First-principles data

amorphous SiO2 surface bearing 4.1 OH groups per nm², tricarbonyl(cycloheptatriene)molybdenum adsorbed on a full inhibitor layer of trimethoxy(propyl)silane (bound by Si(nPr)(OMe)3 + H* → SiC5H13O2* + CH4O; 2.8 per nm²), cell footprint 1.45 nm² | transition-state theory on rev-vdW-DF2//r2SCAN+rVV10 (remark: not checked against measurements; one patch of a glass that a learned potential made; the slab has a lower form; with estimated vibrations) | decadic logarithm of the molecular desorption rate constant in s⁻¹ at 150 °C 12.7
amorphous Si3N4 with 4.3 NH2 and 4.3 NH per nm², carrying the product of Ru(dmbd)(CO)3 → Ru(dmbd)(CO)2* + CO, H2 adsorbed, cell footprint 1.16 nm² | transition-state theory on rev-vdW-DF2//r2SCAN+rVV10 (remark: not checked against measurements; one patch of a glass that a learned potential made; the slab has a lower form) | decadic logarithm of the molecular desorption rate constant in s⁻¹ at 450 °C 13.2